Computed values

At the binary-encounter-Bethe (BEB) theory on G0W0 levels//ωB97X-D3(BJ) level, gaseous V(vinyl)Cl3 (name: trichloro(vinyl)vanadium) (remark: not checked against measurements) shows a Maxwellian-averaged ionization rate coefficient at an electron temperature of 2 eV of 3.6e-16 m³/s, a Maxwellian-averaged ionization rate coefficient at an electron temperature of 3 eV of 3.4e-15 m³/s, a Maxwellian-averaged ionization rate coefficient at an electron temperature of 5 eV of 2.4e-14 m³/s and a Maxwellian-averaged ionization rate coefficient at an electron temperature of 10 eV of 1.3e-13 m³/s.
According to binary-encounter-Bethe (BEB) theory on G0W0 levels//ωB97X-D3(BJ), gaseous GaCl3(PMe3) (name: trichloro(trimethylphosphine)gallium) (remark: not checked against measurements) has a Maxwellian-averaged ionization rate coefficient at an electron temperature of 2 eV of 5.7e-16 m³/s, a Maxwellian-averaged ionization rate coefficient at an electron temperature of 3 eV of 5.1e-15 m³/s, a Maxwellian-averaged ionization rate coefficient at an electron temperature of 5 eV of 3.5e-14 m³/s and a Maxwellian-averaged ionization rate coefficient at an electron temperature of 10 eV of 1.8e-13 m³/s.
At the binary-encounter-Bethe (BEB) theory on G0W0 levels//ωB97X-D3(BJ) level, gaseous CF3SH (name: trifluoromethanethiol) (remark: not checked against measurements) shows a Maxwellian-averaged ionization rate coefficient at an electron temperature of 2 eV of 8.8e-17 m³/s, a Maxwellian-averaged ionization rate coefficient at an electron temperature of 3 eV of 8.7e-16 m³/s, a Maxwellian-averaged ionization rate coefficient at an electron temperature of 5 eV of 6.9e-15 m³/s and a Maxwellian-averaged ionization rate coefficient at an electron temperature of 10 eV of 4.4e-14 m³/s.
According to binary-encounter-Bethe (BEB) theory on G0W0 levels//ωB97X-D3(BJ), gaseous Si(CH2tBu)Cl3 (name: trichloro(neopentyl)silane) (remark: not checked against measurements) has a Maxwellian-averaged ionization rate coefficient at an electron temperature of 2 eV of 3.9e-16 m³/s, a Maxwellian-averaged ionization rate coefficient at an electron temperature of 3 eV of 4.1e-15 m³/s, a Maxwellian-averaged ionization rate coefficient at an electron temperature of 5 eV of 3.2e-14 m³/s and a Maxwellian-averaged ionization rate coefficient at an electron temperature of 10 eV of 1.8e-13 m³/s.
According to binary-encounter-Bethe (BEB) theory on G0W0 levels//ωB97X-D3(BJ), gaseous NbOF (name: fluorooxoniobium) (remark: not checked against measurements) has a Maxwellian-averaged ionization rate coefficient at an electron temperature of 2 eV of 4.3e-16 m³/s, a Maxwellian-averaged ionization rate coefficient at an electron temperature of 3 eV of 2.6e-15 m³/s, a Maxwellian-averaged ionization rate coefficient at an electron temperature of 5 eV of 1.3e-14 m³/s and a Maxwellian-averaged ionization rate coefficient at an electron temperature of 10 eV of 5.9e-14 m³/s.
At the binary-encounter-Bethe (BEB) theory on G0W0 levels//ωB97X-D3(BJ) level, gaseous TiCl4(PH3) (name: tetrachloro(phosphine)titanium) (remark: not checked against measurements) shows a Maxwellian-averaged ionization rate coefficient at an electron temperature of 2 eV of 4.6e-16 m³/s, a Maxwellian-averaged ionization rate coefficient at an electron temperature of 3 eV of 4.4e-15 m³/s, a Maxwellian-averaged ionization rate coefficient at an electron temperature of 5 eV of 3.1e-14 m³/s and a Maxwellian-averaged ionization rate coefficient at an electron temperature of 10 eV of 1.6e-13 m³/s.
According to binary-encounter-Bethe (BEB) theory on Hartree-Fock orbitals with an ωB97M-V threshold, gaseous Se(NHMe)(NEtMe) (name: (ethylmethylamido)(methylamido)selenium) (remark: not checked against measurements) has a Maxwellian-averaged ionization rate coefficient at an electron temperature of 2 eV of 7.6e-16 m³/s, a Maxwellian-averaged ionization rate coefficient at an electron temperature of 3 eV of 5e-15 m³/s, a Maxwellian-averaged ionization rate coefficient at an electron temperature of 5 eV of 2.8e-14 m³/s and a Maxwellian-averaged ionization rate coefficient at an electron temperature of 10 eV of 1.4e-13 m³/s.
According to binary-encounter-Bethe (BEB) theory on G0W0 levels//ωB97X-D3(BJ), gaseous Si(GeH3)Cl3 (name: trichloro(germyl)silane) (remark: not checked against measurements) has a Maxwellian-averaged ionization rate coefficient at an electron temperature of 2 eV of 3.1e-16 m³/s, a Maxwellian-averaged ionization rate coefficient at an electron temperature of 3 eV of 3.1e-15 m³/s, a Maxwellian-averaged ionization rate coefficient at an electron temperature of 5 eV of 2.3e-14 m³/s and a Maxwellian-averaged ionization rate coefficient at an electron temperature of 10 eV of 1.3e-13 m³/s.